DFT results

PBEsol predicts that AlCu (10-10) (space group R-3m) (7.1-Å-thick slab) has a mean NN distance of 2.471 Å, a height difference between the highest and lowest nuclei in the film of 6.190 Å and a closest atom–atom distance of 2.437 Å.
PBEsol gives the (11-20) surface of Zn4S3Se (space group P3m1) (9.6 Å film) a mean NN distance of 2.293 Å, a height difference between the highest and lowest nuclei in the film of 8.386 Å and a closest atom–atom distance of 2.232 Å.
LDA predicts that the (110) surface of CaF2 (space group Fm-3m) (9.4 Å film) has a mean NN distance of 2.256 Å, a height difference between the highest and lowest nuclei in the film of 7.539 Å and a closest atom–atom distance of 2.205 Å.
PBEsol gives the (010) surface of PtPdGeSi (space group P21/m) (3.6 Å film) a mean NN distance of 2.404 Å, a height difference between the highest and lowest nuclei in the film of 3.000 Å and a closest atom–atom distance of 2.364 Å.